Simulation summary

1. hexagonal lutetium monosulfide (LuS) (P6₃/mmc), (101̄0)-oriented surface, 9.4 Å film: MACE-MPA-0 (machine-learned potential) surface energy 0.84 J/m2
2. TiSnO4 (I-4m2), (100) surface, 3.9 Å film: PET-MAD-S 1.6 (machine-learned potential) surface energy 0.79 J/m2